Simulation summary

| Compound | Case | Functional | Remark | Zr 3d5/2 chemical shift referenced to the substrate's own Zr 3d5/2 line [eV] |
|---|---|---|---|---|
| ZrO$_2$($\bar{1}$11) (monoclinic, hydroxylated, bridging OH at 4.5 nm⁻²) | surface Zr atom (bonded to 6 O, and to N of the adsorbate; 1.5 Å below the adsorbate-free surface's top heavy atom; one of 2 alike) beside the adsorbed product of the step O-H* + ZrCp(NMe2)3 → O-Zr(C5H5)(NMe2)2* + HNMe2, coverage 0.75 per nm² | PBEsol ΔSCF on r2SCAN+rVV10 geometries | its lab check passed, but had no case like this; the product may have lower forms; less sure for a transition metal in a compound | -0.06 |